DFT results

Task: estimate the r2SCAN molecular dynamics result for one impact of a neutral 25 eV Br atom on fluorinated monoclinic HfO2(-111), with 18.3 F per nm² (incident along the normal, on a line that passes 1.14 Å from F 1.0 Å above the top and 1.30 Å from Hf 0.5 Å below the top, slab at 0 K, depths below the host's highest atom, negative above it) (remark: one trajectory, not a mean).
Answer: potential energy change at 323.3 fs 9.19 eV and potential energy change at 365.3 fs 7.70 eV

Q: What does r2SCAN molecular dynamics give for the recoil ejection of Br from the surface of initially bare Mo(110), then modified (added Br: 3.6 per nm²) (kick along the outward normal to the Br atom, which has 3 Br-Mo bonds to the surface and is outermost, 0.84 nm² cell at 0 K, one trajectory after a recoil of 4.458 eV)?
A: The potential energy change at 16.5 fs is 0.60 eV, the potential energy change at 35.34 fs is 1.55 eV, the potential energy change at 53.53 fs is 2.25 eV, the potential energy change at 79.4 fs is 2.93 eV, the potential energy change at 110.61 fs is 3.35 eV and the potential energy change at 140.23 fs is 3.53 eV.

Task: estimate the r2SCAN molecular dynamics result for the recoil ejection of O from the surface of initially bare Ru(10-10), then modified (added O: 8.7 per nm²) (kick along the outward normal to the O atom, which has 3 O-Ru bonds to the surface and is outermost, 0.92 nm² cell at 0 K, one trajectory after a recoil of 6.022 eV).
Answer: potential energy change at 6.59 fs 1.52 eV, potential energy change at 14.89 fs 3.44 eV, potential energy change at 25.74 fs 4.37 eV, potential energy change at 39.44 fs 4.90 eV and potential energy change at 61.82 fs 5.22 eV

Q: What does r2SCAN molecular dynamics give for the recoil ejection of I from the surface of Si(111), with one H on each top Si atom, then modified (H replaced by I: 5.2 per nm²) (kick along the outward normal to the I atom, which has 1 I-Si bond to the surface and is outermost, 1.15 nm² cell at 0 K, one trajectory after a recoil of 3.7 eV)?
A: The potential energy change at 22.79 fs is 0.60 eV, the potential energy change at 49.19 fs is 1.37 eV, the potential energy change at 79.99 fs is 2.26 eV, the potential energy change at 123.99 fs is 2.98 eV and the potential energy change at 183.39 fs is 2.66 eV.